Calculations on trigonal CrYTeO6 (P-31c) with HSE06 hybrid DFT yield a HSE06 BTE mean free path Λ50 at 50% thermal conductivity accumulation at room temperature of 53.9 nm and a fraction of the scattering of heat-carrying phonons arising from four-phonon (4ph) processes in an HSE06 Boltzmann transport calculation at room temperature of 2.8 %. With Boltzmann equation in r2SCAN, with Ag's mass set to 63.5, we obtain for Ag2ZnSnS4 (I-42m) (temperature: 300, grain: 20, mass of: Ag, mass: 63.5) a wave-like tunneling fraction of the lattice thermal conductivity at room temperature from the Boltzmann transport equation in r2SCAN with the mass of one element altered of 10.69 %, a Γ_4ph/Γ_total of heat-carrying phonons at room temperature (r2SCAN, BTE, mass of one element changed) of 34.3 %, a mean free path above which phonons carry half of the heat at room temperature (Boltzmann transport equation, r²SCAN, altered mass for one element) of 14.4 nm, a r2SCAN phonon thermal conductivity in the a direction at room temperature from Boltzmann transport theory with one element's mass artificially altered of 1.70 W/m·K, a r2SCAN lattice thermal conductivity κ_lat in the b direction at room temperature from the Boltzmann transport equation with one element's mass altered of 1.70 W/m·K and a κL along c at room temperature (r2SCAN BTE, mass of one atomic species changed) of 1.15 W/m·K. With Ziman's formula (on r2SCAN's electron-phonon coupling, with PBEsol's spin-orbit correction), we obtain for orthorhombic Sc3BiTe2 (Immm) a d ln ρe-ph/dT at room temperature (r2SCAN, SOC-corrected where applicable) of 0.352 % per K. Calculations on CdAs2O6 (P-31m) with r2SCAN, averaged at 300 K, over all directions yield an average effective mass of holes of 2.09 m0.